crystal, space group, functional, remark, result
hexagonal Ni₂Si, -, DFT (r2SCAN), -, particle elongation (Gibbs–Wulff construction) 1.03; flatness of the equilibrium crystal habit 1; fractional area of the dominant set of symmetry-equivalent faces on the Wulff polyhedron 36.1 %; weighted surface energy of the Wulff shape 1.94 J m⁻²; ΔEf (5 nm particle) -0.318 eV per atom; degree of sphericity of the equilibrium crystal habit 0.96
scheelite-type MoCaO₄, -, DFT (r2SCAN), -, particle elongation (Gibbs–Wulff construction) 1; flatness of the equilibrium crystal habit 1.17; fractional area of the dominant set of symmetry-equivalent faces on the Wulff polyhedron 39.7 %; weighted surface energy of the Wulff shape 0.64 J m⁻²; ΔEf (5 nm particle) -2.689 eV per atom; degree of sphericity of the equilibrium crystal habit 0.94
barium strontium cobalt oxide BaSrCo₂O₆, "P-6m2, #187", DFT (r2SCAN), -, particle elongation (Gibbs–Wulff construction) 1.72; flatness of the equilibrium crystal habit 1; fractional area of the dominant set of symmetry-equivalent faces on the Wulff polyhedron 62 %; weighted surface energy of the Wulff shape 0.79 J m⁻²; ΔEf (5 nm particle) -1.946 eV per atom; degree of sphericity of the equilibrium crystal habit 0.89
manganese gallium fluoride MnGa₂F₆, "C2/c, #15", r2SCAN+U, with most of the surface rearranged, particle elongation (Gibbs–Wulff construction) 1.2; flatness of the equilibrium crystal habit 1.17; fractional area of the dominant set of symmetry-equivalent faces on the Wulff polyhedron 22 %; weighted surface energy of the Wulff shape 0.49 J m⁻²; ΔEf (5 nm particle) -2.625 eV per atom; degree of sphericity of the equilibrium crystal habit 0.93
barium indium antimonide BaIn₂Sb₄, "Pnma, #62", r2SCAN+rVV10, -, particle elongation (Gibbs–Wulff construction) 1.16; flatness of the equilibrium crystal habit 1.14; fractional area of the dominant set of symmetry-equivalent faces on the Wulff polyhedron 26 %; weighted surface energy of the Wulff shape 0.56 J m⁻²; ΔEf (5 nm particle) -0.353 eV per atom; degree of sphericity of the equilibrium crystal habit 0.928
rock-salt ScSe, Fm-3m, r2SCAN+rVV10, -, particle elongation (Gibbs–Wulff construction) 1; flatness of the equilibrium crystal habit 1; fractional area of the dominant set of symmetry-equivalent faces on the Wulff polyhedron 100 %; weighted surface energy of the Wulff shape 0.618 J m⁻²; ΔEf (5 nm particle) -1.718 eV per atom; degree of sphericity of the equilibrium crystal habit 0.81
WMoSi4, P4/mmm, DFT (r2SCAN), -, particle elongation (Gibbs–Wulff construction) 1.11; flatness of the equilibrium crystal habit 1; fractional area of the dominant set of symmetry-equivalent faces on the Wulff polyhedron 32 %; weighted surface energy of the Wulff shape 2.44 J m⁻²; ΔEf (5 nm particle) -0.140 eV per atom; degree of sphericity of the equilibrium crystal habit 0.97
InMo6Se4S4, P1, r2SCAN+rVV10, -, particle elongation (Gibbs–Wulff construction) 1.02; flatness of the equilibrium crystal habit 1.06; fractional area of the dominant set of symmetry-equivalent faces on the Wulff polyhedron 21 %; weighted surface energy of the Wulff shape 0.63 J m⁻²; ΔEf (5 nm particle) -0.591 eV per atom; degree of sphericity of the equilibrium crystal habit 0.90
TiP2, Pnma, DFT (r2SCAN), -, particle elongation (Gibbs–Wulff construction) 1.06; flatness of the equilibrium crystal habit 1.02; fractional area of the dominant set of symmetry-equivalent faces on the Wulff polyhedron 23.8 %; weighted surface energy of the Wulff shape 1.17 J m⁻²; ΔEf (5 nm particle) -0.754 eV per atom; degree of sphericity of the equilibrium crystal habit 0.95
ScGeTe₄, "Cmc2₁, #36", r2SCAN+rVV10, -, particle elongation (Gibbs–Wulff construction) 1.67; flatness of the equilibrium crystal habit 1.489; fractional area of the dominant set of symmetry-equivalent faces on the Wulff polyhedron 34 %; weighted surface energy of the Wulff shape 0.30 J m⁻²; ΔEf (5 nm particle) -0.493 eV per atom; degree of sphericity of the equilibrium crystal habit 0.86
Hg4SeS3, P-43m, r2SCAN+rVV10, -, particle elongation (Gibbs–Wulff construction) 1; flatness of the equilibrium crystal habit 1; fractional area of the dominant set of symmetry-equivalent faces on the Wulff polyhedron 51 %; weighted surface energy of the Wulff shape 0.31 J m⁻²; ΔEf (5 nm particle) -0.140 eV per atom; degree of sphericity of the equilibrium crystal habit 0.943
tantalum boride Ta₂B, "I4/mcm, #140", DFT (r2SCAN), -, particle elongation (Gibbs–Wulff construction) 1; flatness of the equilibrium crystal habit 1.027; weighted surface energy of the Wulff shape 3.30 J m⁻²; ΔEf (5 nm particle) -0.239 eV per atom; degree of sphericity of the equilibrium crystal habit 0.97